Simulation summary

With LAK on r2SCAN geometries, we obtain for an O atom (bonded to 1 In and 2 Ga at 1.84 to 2.32 Å) in indium gallium oxide (amorphous, 1 In per 1 Ga) (quenched structure 3, no defects) (remark: such values missed their lab check; a learned potential made the glass) a quadrupole coupling C_Q of ¹⁷O of 4.96 MHz.

With r²SCAN, we obtain for an O atom (bonded to 4 In at 2.11 to 2.32 Å) in indium zinc oxide (amorphous, 1 In per 2 Zn) (quenched structure 1, no defects) (remark: such values missed their lab check; a learned potential made the glass) a quadrupole coupling C_Q of ¹⁷O of -2.03 MHz and a field-gradient asymmetry η of 0.52.

Calculations on an O atom (bonded to 4 In; 2.66 Å from the defect) at an O vacancy holding one H (charge +1; as H on metal; the missing O was bonded to 4 In; nearest metals In at 2.0 Å, In at 2.1 Å, In at 2.2 Å, In at 2.8 Å and In at 3.7 Å) in amorphous In-Ga-Zn oxide (In:Ga:Zn = 4:1:1) with r²SCAN (remark: such values missed their lab check; a learned potential made the glass) yield a quadrupole coupling C_Q of ¹⁷O of -3.09 MHz and a field-gradient asymmetry η of 0.58.

Calculations on an O atom (bonded to 1 In and 2 Ga; 3.40 Å from the defect) at an O vacancy (charge +2; the missing O was bonded to 1 In and 2 Zn; nearest metals In at 2.2 Å, Zn at 2.4 Å, Zn at 2.5 Å, Ga at 2.7 Å and Ga at 2.8 Å) in a-InGaZnO<sub>4</sub> with LAK on r2SCAN geometries (remark: such values missed their lab check; a learned potential made the glass) yield a quadrupole coupling C_Q of ¹⁷O of 5.09 MHz.

Calculations on an O atom (bonded to 2 In and 1 Zn at 1.90 to 2.12 Å) in amorphous In-Ga-Zn oxide (In:Ga:Zn = 10:1:1) (defect-free, quenched sample 1) with r²SCAN (remark: such values missed their lab check; a learned potential made the glass) yield a quadrupole coupling C_Q of ¹⁷O of -4.02 MHz and a field-gradient asymmetry η of 0.85.

With LAK on r2SCAN geometries, we obtain for an O atom (bonded to 3 In and 1 Zn; 3.80 Å from the defect) at interstitial H (charge +1; as a hydroxyl; nearest metals In at 2.3 Å, Zn at 2.5 Å, In at 2.6 Å, In at 2.6 Å and In at 2.9 Å) in indium zinc oxide (amorphous, 1 In per 1 Zn) (remark: such values missed their lab check; a learned potential made the glass) a quadrupole coupling C_Q of ¹⁷O of 2.28 MHz.

Calculations on an O atom (bonded to 1 In, 1 Ga and 3 Zn at 1.86 to 2.49 Å) in amorphous InGaZnO_x (In/Ga/Zn molar ratio 2/1/2) (quenched structure 4, no defects) with r2SCAN with semicore states (remark: such values missed their lab check; a learned potential made the glass; the sign means little, as η is near 1) yield a quadrupole coupling C_Q of ¹⁷O of -1.68 MHz.

With r2SCAN with semicore states, we obtain for an O atom (bonded to 3 In at 2.07 to 2.19 Å) in amorphous InGaZnO_x (In/Ga/Zn molar ratio 2/1/1) (quenched structure 4, no defects) (remark: such values missed their lab check; a learned potential made the glass) a quadrupole coupling C_Q of ¹⁷O of 4.03 MHz.